Simulation summary

* Sn3SiS8 (P-3m1): LDA (VWN) electron band mass 0.48 m₀
* Ca2 O6 Sn1 Ti1 (P4/mmm): PBEsol (remark: doubtful) electron band mass 0.63 m₀